DFT results

Within r2SCAN+rVV10, K₃Ag₃Bi₂ [R3̄m, No. 166] is found to have a formation energy of -0.31 eV per atom. Tm₂MoSbO₈ [Cmmm, No. 65] was studied in r2SCAN+U, where its formation energy equals -2.79 eV per atom. Na₄P₄O₈N₄H₄·2H₂O [C2/c, No. 15] was studied in r2SCAN meta-GGA, where its formation energy equals -1.54 eV per atom. Within r2SCAN+rVV10, TlMgTeI [P3m1, No. 156] is found to have a formation energy of -0.82 eV per atom.